ωB97M-V/SMD//B3LYP-D4 run on aqueous oxidation of the Si-H bond of Si(SiH3)F2-H (a cluster model of silicon) by peracetic acid with HF, 3 further explicit waters, etchant at 1 mol/L, its parts already together, multistep oxidation (remark: this method missed its lab check) finished: Gibbs free energy barrier at 25 °C (largest rise from the reactants or any preceding minimum) = 77.7 kJ mol⁻¹, log10 of the Eyring rate constant per bond (s⁻¹) at 25 °C and 1 M preassociated etchant = -0.8